Simulation summary

lithium iridium tin carbide Li4Ir3SnC in #173 by r2SCAN meta-GGA -> average volume per atom 14.1 Å³ per atom
NaAgSnTe2 in P4/nmm by HSEsol -> average volume per atom 27.5 Å³ per atom
CsRbTlCl3 in I4/mmm by r2SCAN meta-GGA -> average volume per atom 31.4 Å³ per atom
lutetium oxyhydroxide (LuO(OH)) in #62 by r2SCAN+D4 -> average volume per atom 10.1 Å³ per atom